{"compound": "Ti2NbCN2", "space_group": "I4mm", "system": "neutral N vacancy (next to 4 Nb and 2 Ti), 54-atom cell, from the pure elements", "method": "DFT (r2SCAN)", "E_form [eV]": 2.42}